When a F–Ti defect pair (F_{O}–Ti_{Hf}) in zircon-type HfSiO4 (charge 0, spin 1/2, about Cs symmetry, nucleus: O with 1 Si at 1.63 Å, 1 Ti at 2.11 Å and 1 Hf at 2.25 Å, 2.11 Å from the atom with the most spin, mean of 2 alike) is calculated with r2SCAN on HSE06 geometries, the net spin on the atom (in its Voronoi cell) is -0.001 electrons.

We ran DD-PBE0 on HSE06 geometries on Mn at the Zn position (Mn_{Zn}) in wurtzite ZnO (charge 0, spin 5/2, about C3v symmetry, nucleus: Mn with 4 O at 2.03 to 2.04 Å, part of the defect and with the most spin) and found that its net spin on the atom (in its Voronoi cell) is 4.619 electrons.

We ran r2SCAN on HSE06 geometries on an Al–F defect pair (Al_{Hf}–F_{O}) in polar orthorhombic HfO2 (Pca2_1, #29) (charge -1, spin 1/2, on the O site with 3 Hf at a mean 2.10 Å, about C1 symmetry, nucleus: Hf with 7 O at 2.06 to 2.27 Å, 3.46 Å from the atom with the most spin) (remark: this charge is never the stable one; the electron may be partly the host's own) and found that its net spin on the atom (in its Voronoi cell) is 0.060 electrons.

We ran r2SCAN on HSE06 geometries on a S–vacancy defect pair (S_{C}–Va_{Si}) in 4H-SiC (4H polytype, charge -1, spin 1/2, on the hexagonal site of C and the quasi-cubic site of Si, about C1 symmetry, nucleus: Si with 4 C at 1.84 to 1.89 Å, 1.84 Å from the atom with the most spin) and found that its net spin on the atom (in its Voronoi cell) is 0.005 electrons.

We ran r2SCAN on HSE06 geometries on Hg on Sn's site in rutile SnO2 (P42/mnm) (charge 0, spin 1, about D2h symmetry, nucleus: Sn with 6 O at 2.04 to 2.07 Å, 3.23 Å from the atom with the most spin, mean of 2 alike) and found that its net spin on the atom (in its Voronoi cell) is -0.002 electrons.

We ran DD-PBE0 on HSE06 geometries on Pt at the Ga position (Pt_{Ga}) in wurtzite GaN (charge -1, spin 1, about C3v symmetry, nucleus: Pt with 4 N at 2.09 to 2.18 Å, part of the defect and with the most spin) and found that its net spin on the atom (in its Voronoi cell) is 1.138 electrons.

When a N–Sn defect pair (N_{As}–Sn_{Ga}) in cubic GaAs (charge 0, spin 1/2, about C3v symmetry, nucleus: Sn with 1 N at 2.37 Å and 3 As at 2.67 to 2.68 Å, part of the defect, 2.37 Å from the atom with the most spin) is calculated with HSE06, the net spin on the atom (in its Voronoi cell) is 0.196 electrons, the net s spin on the atom (in its PAW sphere) is 0.177 electrons, the net p spin on the atom (in its PAW sphere) is 0.012 electrons, the net d spin on the atom (in its PAW sphere) is 0.004 electrons and the net f spin on the atom (in its PAW sphere) is 0.004 electrons.

We ran DD-PBE0 on HSE06 geometries on a C–Sc defect pair (C_{O}–Sc_{Zr}) in monoclinic ZrO2 (charge 0, spin 1/2, on the O site with 3 Zr at a mean 2.09 Å, about C1 symmetry, nucleus: Sc with 6 O at 2.07 to 2.26 Å and 1 C at 2.30 Å, part of the defect, 2.3 Å from the atom with the most spin) (remark: this charge is never the stable one) and found that its net spin on the atom (in its Voronoi cell) is 0.048 electrons.

We ran r2SCAN on HSE06 geometries on a Bi–vacancy defect pair (Bi_{Si}–Va_{Si}) in diamond cubic Si (charge +1, spin 1, about Cs symmetry, nucleus: Si with 3 Si at 2.34 to 2.37 Å and 1 Bi at 2.77 Å, 4.52 Å from the atom with the most spin) (remark: the ground state is unsure) and found that its net spin on the atom (in its Voronoi cell) is 0.030 electrons.

When a Hf–Hf defect pair (Hf_{Al}–Hf_{Al}) in wurtzite AlN (P6_3mc, #186) (charge 0, spin 1, about Cs symmetry, nucleus: Hf with 5 N at 2.05 to 2.90 Å, part of the defect and with the most spin, mean of 2 alike) is calculated with r2SCAN on HSE06 geometries (remark: the ground state is unsure), the net spin on the atom (in its Voronoi cell) is 0.543 electrons.

When a F–W defect pair (F_{O}–W_{Hf}) in ordered Hf0.5Zr0.5O2 (Pc, #7) (polar orthorhombic phase, Hf and Zr in alternate (001) planes, charge 0, spin 3/2, on the O site with 2 Hf and 1 Zr at a mean 2.11 Å, about C1 symmetry, nucleus: W with 5 O at 2.04 to 2.16 Å and 1 F at 2.20 Å, part of the defect and with the most spin) is calculated with DD-PBE0 on HSE06 geometries, the net spin on the atom (in its Voronoi cell) is 2.175 electrons.

We ran r2SCAN on HSE06 geometries on a substitutional Ga atom (Ga_{C}) in cubic C (Fd-3m, #227) (charge +1, spin 1, about C3v symmetry, nucleus: C with 4 C at 1.52 to 1.55 Å, 2.34 Å from the atom with the most spin, mean of 3 alike) (remark: probably depends on the cell's size) and found that its net spin on the atom (in its Voronoi cell) is 0.028 electrons.

We ran r2SCAN on HSE06 geometries on C on N's site next to Si on B's site in BN (F-43m) (charge +1, spin 1/2, about C3v symmetry, nucleus: C with 3 B at 1.56 to 1.57 Å and 1 Si at 1.74 Å, part of the defect and with the most spin) (remark: probably depends on the cell's size) and found that its net spin on the atom (in its Voronoi cell) is 0.181 electrons.

When a C–Ge defect pair (C_{Al}–Ge_{Al}) in alpha-Al2O3 (R-3c, #167) (charge -1, spin 1/2, about C3 symmetry, nucleus: C with 3 O at 1.41 Å and 1 Ge at 1.91 Å, part of the defect, 1.91 Å from the atom with the most spin) is calculated with r2SCAN on HSE06 geometries (remark: this charge is never the stable one), the net spin on the atom (in its Voronoi cell) is 0.028 electrons.

When Zr on La's site next to interstitial O in hexagonal La2O3 (P-3m1) (charge +2, spin 1/2, about C1 symmetry, nucleus: La with 7 O at 2.34 to 2.74 Å, 4.76 Å from the atom with the most spin) is calculated with PBEsol on HSE06 geometries, the net spin on the atom (in its Voronoi cell) is 0.004 electrons.

When Ir at the Ti position (Ir_{Ti}) in antiferrodistortive SrTiO3 (charge 0, spin 1/2, about C1 symmetry, nucleus: Ti with 6 O at 1.88 to 2.03 Å, 3.91 Å from the atom with the most spin, mean of 2 alike) is calculated with DD-PBE0 on HSE06 geometries (remark: some of the distortion may be the host's own), the net spin on the atom (in its Voronoi cell) is 0.002 electrons.

We ran PBEsol on HSE06 geometries on B on Si's site next to Zr on Si's site in α-quartz SiO2 (P3221) (charge 0, spin 1/2, about C1 symmetry, nucleus: Si with 4 O at 1.61 to 1.63 Å, 3.9 Å from the atom with the most spin) and found that its net spin on the atom (in its Voronoi cell) is -0.001 electrons.

When a Sn–H defect pair (Sn_{Ge}–H_{i}) in zinc-blende Si0.5Ge0.5 (F-43m, #216) (an ordered alloy, charge 0, spin 1/2, about C3v symmetry, nucleus: Si with 3 Ge at 2.39 to 2.40 Å and 1 Sn at 2.55 Å, 2.55 Å from the atom with the most spin, mean of 3 alike) is calculated with HSE06 (remark: this charge is never the stable one; sensitive to the k-mesh), the net spin on the atom (in its Voronoi cell) is 0.033 electrons, the net s spin on the atom (in its PAW sphere) is 0.001 electrons, the net p spin on the atom (in its PAW sphere) is 0.009 electrons and the net d spin on the atom (in its PAW sphere) is 0.002 electrons.

We ran r2SCAN on HSE06 geometries on Fe on Mg's site in MgO (Fm-3m) (charge 0, spin 2, about C2h symmetry, nucleus: Fe with 6 O at 2.12 to 2.15 Å, part of the defect and with the most spin) and found that its net spin on the atom (in its Voronoi cell) is 3.622 electrons.

We ran HSE06 on P on Si's site next to P on Si's site in Si2N2O (Cmc21) (charge -1, spin 1/2, about C1 symmetry, nucleus: P with 1 O at 1.62 Å and 1 N at 1.73 Å, part of the defect and with the most spin) (remark: this charge is never the stable one) and found that its net spin on the atom (in its Voronoi cell) is 0.684 electrons, its net s spin on the atom (in its PAW sphere) is 0.018 electrons, its net p spin on the atom (in its PAW sphere) is 0.389 electrons and its net d spin on the atom (in its PAW sphere) is 0.011 electrons.

When a Hf–O defect pair (Hf_{Si}–O_{i}) in beta-Si3N4 (P6_3/m, #176) (charge -1, spin 1/2, about C1 symmetry, nucleus: Si with 4 N at 1.70 to 1.74 Å, 2.98 Å from the atom with the most spin) is calculated with r2SCAN on HSE06 geometries (remark: this charge is never the stable one), the net spin on the atom (in its Voronoi cell) is 0.007 electrons.

When a N–S defect pair (N_{P}–S_{P}) in zinc-blende GaP (F-43m, #216) (charge 0, spin 1/2, about Cs symmetry, nucleus: Ga with 4 P at 2.36 to 2.37 Å, 7.33 Å from the atom with the most spin) is calculated with r2SCAN on HSE06 geometries (remark: this charge is never the stable one), the net spin on the atom (in its Voronoi cell) is 0.014 electrons.

We ran PBEsol on HSE06 geometries on a P–vacancy defect pair (P_{Ge}–Va_{Ge}) in diamond-cubic Ge (Fd-3m, #227) (at the measured lattice, charge -2, spin 1/2, about Cs symmetry, nucleus: Ge with 4 Ge at 2.45 to 2.46 Å, 4.32 Å from the atom with the most spin, mean of 2 alike) (remark: probably depends on the cell's size; sensitive to the k-mesh) and found that its net spin on the atom (in its Voronoi cell) is 0.015 electrons.